Fe2Co4ZnSi in P4/nmm, SL with (m, n) = (2, 2) / DFT-LDA / bulk modulus K: 244 GPa
zinc selenide / AFQMC / bulk modulus K: 66 GPa; vs lab value: bulk modulus = 60 GPa (zincblende)
NiPtAu2Ag4 in Pm, SL with (m, n) = (1, 1) / MACE-MPA-0 (machine-learned potential) / bulk modulus K: 114 GPa
Nb5Mn in Cmmm / SevenNet-l3i5 (machine-learned potential) / bulk modulus K: 177 GPa
Hf2Ta2InGa in P2/m, SL with (m, n) = (1, 1) / PET-OMat-S (machine-learned potential) / bulk modulus K: 131 GPa
Au2InSn in P-6m2, SL with (m, n) = (3, 3) / GGA-PBEsol (remark: doubtful: differences from other cells or methods may come from unequal k-meshes, smearings or other settings) / bulk modulus K: 90 GPa
Fe6SiGe in Pm-3, SL with (m, n) = (1, 1) / r²SCAN / bulk modulus K: 170 GPa
HfInN2 in P4/mmm, SL with (m, n) = (1, 1) / GGA-PBEsol / bulk modulus K: 204 GPa
CdHgSe2 in P-4m2, SL with (m, n) = (2, 2) / r²SCAN / bulk modulus K: 51 GPa
PdTeSe in P3m1, SL with (m, n) = (1, 1) / rVV10 / bulk modulus K: 62 GPa
CsKBa2Sb2 in P-3m1, SL with (m, n) = (1, 1) / GGA-PBEsol / bulk modulus K: 23 GPa
Ta4Al3Si3 in P2/m, SL with (m, n) = (1, 1) / PET-OMat-S (machine-learned potential) / bulk modulus K: 154 GPa